DFT results

Crystal  Symmetry  System  Theory  Remark  Result
rhombohedral BaB₂HfO₆  R-3  -  LMBJ  doubtful  hole mass (harmonic mean over directions) 3.687 m_e
NbCrCo  Imma  at 6 GPa  r2SCAN+rVV10  -  density of states within about 0.2 eV of the Fermi level 1.210 states/eV per atom
orthorhombic ZnSiN₂  -  -  DFT-r2SCAN  -  static dielectric constant 9
monoclinic CdSnSTe  Cm  -  DFT (LDA)  -  volume 30 Å³ per atom
GaBP2  R3m  +1.5% uniaxial strain along [1-100]  HSE06+D3(BJ)  -  calculated band gap 1.1 eV
orthorhombic Ga₅P₄As  Imm2  -  DFT-PBEsol  -  long-wavelength refractive index (mean over directions) 3.346
tetragonal MnPtCu₂  I4/mmm  -  SevenNet-0 (machine-learned potential)  -  volume 14 Å³ per atom
Nb2Tl  I4/mmm  -  PBEsol+SOC  without LO-TO splitting  highest zone-center phonon 182 cm⁻¹
orthorhombic KAl₂F₇  Cmmm  -  DFT-HSE06  -  calculated smallest direct gap 8.843 eV
tetragonal Cd₄HgTe₅  I-4m2  -  DFT-r2SCAN  without LO-TO splitting  highest zone-center phonon 157 cm⁻¹
cubic Sr₆AlFeO₂  Fm-3m  -1.5% uniaxial strain along [111], other dimensions held  BEEF-vdW  -  calculated band gap 0.0 eV
tetragonal Ta₃Mo₅  P4mm  -  DFT-PBEsol  -  volume 16 Å³ per atom
trigonal PbSi₅C₆  P31m  -  DFT-r2SCAN  -  hole mass (harmonic mean over directions) 0.620 m_e
monoclinic Pd₁₀ZnHg  C2/m  -  vdW-DF2  -  formation energy -0.1 eV per atom
tetragonal V₂MoAu  P4/nmm  -  DFT-HSE06  -  calculated band gap 0.0 eV
orthorhombic La₂Ir₂Ag  Immm  on the lattice of La2Ir2Cu  DFT-r2SCAN  -  density of states within about 0.2 eV of the Fermi level 0.639 states/eV per atom; Drude plasma energy (mean over directions) 4.085 eV; resistivity times mean free path, ρλ (mean over directions) 14.90 10⁻¹⁶ Ω m²
In6P2AsSb3  P3m1  -  SevenNet-l3i5 (machine-learned potential)  -  elastic constant C44 15.28 GPa; Poisson's ratio (Hill average) 0.307; Vickers hardness (empirical estimate) 2.719 GPa; longitudinal speed of sound in a polycrystal 3.542 km/s; transverse speed of sound in a polycrystal 1.868 km/s; elastic Debye temperature 196.0 K
tetragonal FeAs₂  I4/mcm  -  PBEsol+DMFT  -  largest lasting moment of a d shell in the paramagnet 0.308 μB; largest instantaneous moment of a d shell 1.769 μB; mass enhancement of the quasiparticles 1.361
Nb2CN  Cmc21  -  DFT-PBEsol  -  electron-phonon coupling constant λ 0.386; electrons' mean free path at 300 K 6.209 nm
rhombohedral Zr₅Si  R32  -  DFT-HSE06  -  calculated band gap 0.0 eV
tetragonal NaBSiS₄  I-4  -  DFT-PBEsol  -  calculated band gap 3.5 eV
AlPSSe3  P1  -  DFT-HSE06  -  calculated smallest direct gap 2.745 eV
tetragonal LaNi₂As₂  I4/mmm  +1.5% biaxial strain in the (001) plane  DFT-PBEsol  -  volume 17 Å³ per atom
orthorhombic BaMgAl₃  F222  -  DFT-HSE06  -  density of states within about 0.4 eV of the Fermi level 0.291 states/eV per atom